Computed values

We ran DD-PBE0 on HSE06 geometries on a niobium dopant on a silicon site (Nb_Si) in 4H-silicon carbide in P6_3mc (4H polytype, charge -1, spin 1, on the quasi-cubic site of Si, about C3v symmetry) and found that its total carbon spin population is 0.38 electrons, its total niobium spin population is 1.23 electrons and its total silicon spin population is 0.39 electrons.

When substitutional zirconium (Zr_C) in diamond (carbon) (charge -1, spin 1/2, about D2d symmetry) is calculated with DD-PBE0 on HSE06 geometries, the total carbon spin population is 0.53 electrons and the total zirconium spin population is 0.47 electrons.